When tetragonal Nb4N5 (I4/m, no. 87) (cell and coordinates from the r²SCAN meta-GGA) is calculated with GGA-PBEsol, the Sharvin conductance per unit area through the (001) plane is 0.771 ×10¹⁵ S/m², the Sharvin conductance per unit area through the (100) plane is 0.279 ×10¹⁵ S/m², the Sharvin conductance per unit area through the (110) plane is 0.295 ×10¹⁵ S/m², the Sharvin conductance per unit area through the (101) plane is 0.705 ×10¹⁵ S/m² and the Sharvin conductance per unit area through the (111) plane is 0.657 ×10¹⁵ S/m². We ran HSE on S replacing O (SO) in rock salt MgO (lowest-energy configuration for each charge state) (remark: the supercell may bias an open shell's anisotropy; not checked against measurements) and found that its (+2/+1) charge transition level above the VBM at -1.5% hydrostatic volume change is 0.386 eV, its (+2/+1) charge transition level above the VBM at +1.5% hydrostatic volume change is 0.539 eV, its (+2/+1) transition level above the valence band maximum under -2% biaxial (001) in-plane strain, for the lowest-energy orientation is 0.309 eV, its defect level E(+2/+1) − Ev in the most stable orientation, uniaxially stressed along [110] to -1% strain is 0.446 eV and its defect level E(+2/+1) − Ev in the most stable orientation, uniaxially stressed along [110] to +1% strain is 0.517 eV. We ran rev-vdW-DF2 on the reaction Ru(tmm)(CO)3* → Ru(CO)3* + tmm* on Ru(0001) precovered with 10.1 O per nm² (1.59 nm² cell, tmm: trimethylenemethane) (remark: the barrier may be far too high, as the path may not begin at the reactant's lowest pose; DFT didn't follow the whole path) and found that its r(Ru···C) of the scissile bond in the transition structure is 3.32 Å, its rigid-slab imaginary frequency at the first-order saddle point, given as a positive number is 21 cm-1, its q_ads(TS), net Bader charge is 0.06 e and its ΔZPE‡ (forward) is -0.07 eV. When the band of the S-H stretch of SH bonded to Ge (one mode per cell) at the reacting site after the step H2S(g) → SH* + H* (at two bonded surface atoms (bare Ge and bare Ge)) on otherwise H-covered Ge(110) (1.4 nm² cell) is calculated with GGA-PBEsol (remark: the product may have lower forms), the harmonic vibrational wavenumber ν̃ is 2488 cm-1. When the reaction 31/4 RhSi(s) + Rh(Me-amd)(CO)2(g) → 7/4 Rh5Si3(s) + 1/2 Si3N4(s) + SiO2(s) + 15/4 C(s) + 9/4 CH4(g) (Me-amd: N,N'-dimethylacetamidinate) is calculated with RPBE//rev-vdW-DF2 (remark: this method missed its lab check, putting depositions too far uphill), the electronic energy change of the reaction, ΔE is -7.54 eV, the thermodynamic driving force as ΔG of reaction at 200 °C, each gas at 1 bar is -7.72 eV, the thermodynamic driving force as ΔG of reaction at 300 °C, each gas at 1 bar is -7.73 eV and the thermodynamic driving force as ΔG of reaction at 400 °C, each gas at 1 bar is -7.74 eV. When a Zn atom (bonded to 4 O; 3.61 Å from the defect) at an O vacancy holding one H (charge -1; as H on metal; the missing O was bonded to 2 Ga and 1 Zn; nearest metals Ga at 2.0 Å, Ga at 2.2 Å, In at 2.6 Å, Zn at 2.6 Å and Ga at 3.3 Å) in reduced-density amorphous InGaZnO4 (ρ = 5.24 g cm⁻³) is calculated with HSE06 on r²SCAN geometries (remark: such values missed their lab check; a learned potential made the glass; it may ionize in a larger cell; metals trap two of the electrons, and in HSE06 such forms are almost never as stable as charge +1), the ⁶⁷Zn quadrupolar coupling constant C_Q is 23.2 MHz. When an adsorbed Al atom on Al-terminated RhAl(210) (CsCl structure) (ideal bulk truncation, energetically most favorable termination) is calculated with RPBE (remark: the same calculation in r2SCAN missed its lab check on pure metals' adatoms), the Em (∥ [001]) is 0.23 eV, the activation energy for diffusion along [001] (formation + migration), stoichiometric crystal at 300 °C is 1.44 eV, the migration barrier perpendicular to [001] is 1.00 eV and the sum of formation and migration energies for diffusion across [001], stoichiometric composition at 300 °C is 2.21 eV. We ran LC-ωPBE-D3(BJ)/SMD//B3LYP-D4 on the aqueous cleavage of the Si-As bond of SiH2(OH)-AsH2 (a cluster model of arsenic-doped silicon) by water (direct reaction in pure water with 3 more waters included explicitly, no intermediate adduct) (remark: this method missed its lab check) and found that its Gibbs free energy barrier at 25 °C (largest rise from the reactants or any preceding minimum) is 82.9 kJ/mol and its log10(k_Eyring/s⁻¹) per bond at 25 °C in pure water is -1.7.